Q: What does GW (G0W0@PBE) give for CdMgSSe [Pmm2, #25]?
A: The computed bandgap energy is 2.62 eV.

Q: What does PBEsol give for GaAl3O6 [R3]?
A: The minimum optical phonon frequency ω<sub>min</sub> at the Γ point (imaginary modes negative) is 213.5 1/cm, the average electronic part of the relative permittivity is 3.519, the n<sub>∞</sub> (orientational average) is 1.876 and the birefringence n<sub>∥</sub> − n<sub>⊥</sub> relative to the optic axis is -0.017.

Task: estimate the MACE-MPA-0 (machine-learned potential) result for NiRhCo<sub>2</sub> [R-3m, #166].
Answer: V/N 12.1 Å^3/atom

Task: estimate the r2SCAN+rVV10 result for GeCr<sub>2</sub>SiTe<sub>6</sub> [R3, #146] (+2.25% [1-100]/[11-20] shear strain).
Answer: max. atomic spin moment m<sub>s</sub> 3.240 μ_B